Simulation summary

NaNbSe$_3$ (space group R$\bar{3}$) / DFT-HSE06 / formation energy: -0.92 eV/atom
Cu2IrGa (space group P4/mmm) / PET-OMAD-S (machine-learned potential) / formation energy: -0.20 eV/atom
Cs$_2$ZnSi (space group Cmcm) / SevenNet-l3i5 (machine-learned potential) / formation energy: 0.02 eV/atom
ZnCP2 (space group C2/m) / rVV10 / formation energy: 0.48 eV/atom